First-principles data

| Formula | Case | Functional | Remark | Result |
|---|---|---|---|---|
| bare TiN(100) | reaction Ru(tmm)(CO)3 → Ru(tmm)(CO)2* + CO* (Ru(tmm)(CO)3 = tricarbonyl(trimethylenemethane)ruthenium) at a full inhibitor layer of benzoic acid (bound by PhCOOH → C7H5O2* + ½ H2; 5.6 per nm²), less one molecule per cell,, 1.78 nm² cell, gas at 10 Pa | transition-state theory on r2SCAN+rVV10 | not checked against measurements; from a constrained structure, not a true saddle; other bonds change too; with estimated vibrations | Arrhenius activation energy of the reaction from the adsorbed state at 250 °C 3.99 eV; log10 of the first-order pre-exponential factor for reaction of the adsorbed species in s⁻¹ at 250 °C 11.3; common logarithm of the forward reaction rate coefficient (per second, from the adsorbed state) at 250 °C -27.1; lg of the reactive collision probability at the surface at 250 °C -41.7 |
| amorphous HfO2 surface bearing 6.7 OH groups per nm² | tetrakis(dimethylamido)hafnium adsorbed on a full inhibitor layer of p-toluidine (bound by toluidine + OH* → C7H8N* + H2O; 4.2 per nm²), less one molecule per cell,, surface cell area 1.19 nm², p = 10 Pa | transition-state theory on ωB97M-V//r2SCAN+rVV10 | not checked against measurements; one patch of a glass that a learned potential made; with estimated vibrations | log10 of the equilibrium fractional coverage of the molecular (non-dissociated) precursor state at 250 °C, ignoring its reactions -5.3 |
| (101) face of α-cristobalite (SiO2) bearing 4.9 single silanol groups per square nanometer | tetrakis(ethylmethylamido)hafnium adsorbed, slab cell with a surface area of 1.63 nm² | transition-state theory on optB88-vdW//r2SCAN+rVV10 | not checked against measurements | Arrhenius Ea for molecular desorption at 250 °C 1.37 eV; base-10 logarithm of the rate constant for desorption of the intact molecule in s⁻¹ at 150 °C 3.8; base-10 logarithm of the rate constant for desorption of the intact molecule in s⁻¹ at 250 °C 6.9; base-10 logarithm of the rate constant for desorption of the intact molecule in s⁻¹ at 350 °C 9.0; base-10 logarithm of the rate constant for desorption of the intact molecule in s⁻¹ at 450 °C 10.5 |
| bare W(110) surface | reaction WF6 → WF5* + F* at a full inhibitor layer of acetic acid (bound by AcOH → C2H3O2* + ½ H2; 7.4 per nm²), less one molecule per cell,, slab cell with a surface area of 1.48 nm² | r2SCAN+rVV10 | not checked against measurements; the inhibitors move aside, over an unknown barrier | energy change of reaction from isolated reactants to adsorbed products -0.13 eV |